a-InGaZnO₄ (cooling rate 3 K/ps), O atom (bonded to 3 Ga; 3.09 Å from the defect) at an O vacancy holding one H (charge -1; as H on metal; the missing O was bonded to 2 In, 1 Ga and 1 Zn; nearest metals In at 1.3 Å, In at 2.1 Å, Ga at 2.3 Å, Zn at 2.7 Å and Ga at 3.4 Å) by HSE06 on r2SCAN geometries (remark: such values missed their lab check; a learned potential made the glass; metals trap two of the electrons, and in HSE06 such forms are almost never as stable as charge +1) => quadrupole coupling C_Q of ¹⁷O 3.74 MHz